Computed values

ScGe2SbTe5 (space group P3m1), neutral Sc-on-Sb antisite, 36-atom cell, from the pure elements by r2SCAN meta-GGA (remark: doubtful: it includes the strain energy of another functional's geometry) → energy of formation -3.11 eV
MgI2, sheet by PBE+D3(BJ) → ionisation energy 6.26 eV
MgTe3 (space group P-421m) by PET-OMat-S (machine-learned potential) → atomic volume 35.5 Å^3/atom
beta-Ge3N4, neutral vacancy on the N sublattice (V_N) (site 1 of 2), cell size N_atoms = 28 by PBE0 → computed largest gap near EF 1.083 eV, computed E_LUMO − E_HOMO 0.000 eV
MnFeNi2 (space group Pmmm) by optB88-vdW → net magnetic moment μ 1.85 μB per atom
SiO2(010) slab (space group Pna21), slab thickness = 14.3 Å by PW91 → electron affinity (EA) 4.32 eV; vs experiment: SiO2 (amorphous): electron affinity = 0.9 eV (300 K, approximate)
Ag (space group Fm-3m) by DFT-LDA → compression modulus 138 GPa; vs experiment: bulk modulus = 100 GPa (fcc)
MoVS4 (space group P-6m2) by PBE+D3(BJ) → DOS within ~0.4 eV of EF 0.293 states/eV per atom, degree of spin polarisation around EF -19.14 %, max. atomic spin moment ms 0.694 Bohr magnetons
W3MoSe4Te2S2 (space group Pm) by DFT (PBEsol) → computed band gap Eg 0.57 eV
L21 TiCo2Sn(110) slab, slab thickness = 8.5 Å by DFT (PBEsol) → net magnetic moment μ 0.16 μB per atom
PbBr2 (space group Pnma), freestanding sheet, 3-layer slab by rev-vdW-DF2 → cleavage energy 0.16 J m-2
HfSn2S2Se4 (space group Cm) by PBE+D3(BJ) → atomic volume 24.4 Å^3/atom
rock-salt ScN (space group Fm-3m) by DFT (PBE) → DOS within ~0.4 eV of EF 0.033 states/eV per atom
Sr2InSbN4(100) slab (space group C2/m), slab thickness = 11.6 Å by DFT (PBE) → computed band gap Eg 0.00 eV
rhombohedral Bi2Se3, freestanding sheet, 1-layer slab by PBE+D3 → electron affinity (EA) 5.02 eV
cubic Ag2O(111) slab, slab thickness = 10.9 Å by r2SCAN meta-GGA → computed band gap Eg 0.62 eV; vs experiment: bulk Ag2O (Pn-3m): band gap = 1.4 eV